Computed values

zinc cyanamide (ZnCN$_{2}$) [I$\bar{4}$2d] by r2SCAN meta-GGA => largest Pockels coefficient 1.13 pm/V, largest n3r 5.75 pm/V, largest n3r over the permittivity along the field 0.87 pm/V
YAB (YAl3(BO3)4) [R32] by r2SCAN meta-GGA => rms displacement at 298 K (O, c) 0.079 Å, rms displacement at 298 K (O, perpendicular to c) 0.068 Å